Computed values

Formula  Space group  System  Theory  Remark  Magnetic moment [μ_B/atom]  expt.
Co10NiCu  P3m1  -  DFT (PBE)  -  1.42  -
SmAlGe  I41md  -  DFT (PBE)  -  1.94  -
RbFe4SbO7  P63mc  -  r2SCAN meta-GGA  -  0.00  -
cubic LaFeO3  Pm-3m  -  HSEsol  -  1.00  LaFeO3 (orthorhombic perovskite, Pnma): saturation moment per atom 0.0088 μB (single crystal, in a saturating field, weak ferromagnetic moment of canted antiferromagnet, bulk)
Co3SSe2  P4/nmm  -  rev-vdW-DF2  -  0.13  -
EuSrO2  P2/m  +1.2% uniaxial strain along [001]  DFT (PBE)  -  1.75  -
Co3Au2Ag3Sn4  P2/m  -  DFT (PBEsol)  -  0.19  -
Li2FeSe3  Cm  -  DFT (PBE)  -  0.00  -
SbVS4  -  sheet  DFT-LDA  -  0.00  -
YMn2Ge2C  P4/mmm  spins alternating (001) planes  DFT (PBE)  -  0.00  -
Ni2SeO  P4/mmm  at 5 GPa  DFT (PBE)  doubtful  0.28  -
TaV2MoSe6  R3  -  DFT (PBEsol)  -  0.31  -
LiMnF3  Pm-3m  -  PBE+U  -  0.00  -
Fe3Ge  Pm-3m  -  SCAN  -  1.93  saturation moment per atom 1.65 μB (cubic)
V2S3Se  P3m1  -  DFT (PBE)  -  0.14  -
NaLi2MnF6  P2_1/c  -  PBE+U  -  0.40  -
NiAlF5  C2/m  +1.6% biaxial strain in the (001) plane  HSE06 hybrid DFT  -  0.00  -
ZnNi2O4  Fd-3m  spins ferromagnetic  TPSS  -  0.29  -
NaFeGeO4  P213  -  r2SCAN meta-GGA  -  0.00  -
hcp Co  P63/mmc  -1.6% biaxial strain in the (0001) plane  PW91  -  1.55  unstrained Co (P63/mmc): saturation moment per atom 1.7 μB (0 K)
CuCrAsCl  R3m  on the lattice of CuCrAsBr  DFT (PBE)  -  0.75  -
Cr2MoO9  Cmmm  on the lattice of W2MoO9  DFT (PBEsol)  -  0.04  -
CoBr2 (cobalt(II) bromide)  -  atomically thin sheet, -1.5% biaxial strain in its plane  HSE06 hybrid DFT  -  1.00  -
Mn3PtO  P-4m2  -  r2SCAN meta-GGA  -  0.00  -
Hf2CrN3  P-3m1  -  r²SCAN+rVV10  not the ground state  0.36  -
L10 NiPt  -  spins ferromagnetic  r2SCAN meta-GGA  -  0.64  NiPt (disordered, Fm-3m): saturation moment per atom 0.25 μB (disordered, vibrating sample magnetometer)
FeCo2MnNi4  P-4m2  -  r²SCAN+rVV10  -  1.54  -
MnFeNi6  P4/mmm  -  WC  -  1.19  -
Sb2TaOsO8  I-4  -  DFT (PBE)  doubtful  0.07  -
B2 CoFe  Pm-3m  at 3 GPa  DFT (PBEsol)  -  2.22  CoFe (CuZn type, Pm-3m) at ambient pressure: saturation moment per atom 2.35 μB (0 K, ordered state)
FeSe (iron selenide)  F-43m  -  DFT-LDA  not the ground state  0.19  -
awaruite (Ni3Fe)  -  -1.5% biaxial strain in the (001) plane  r2SCAN meta-GGA  -  1.31  unstrained Ni3Fe (Cu3Au type, Pm-3m): saturation moment per atom 1.2 μB (ordered, approximate)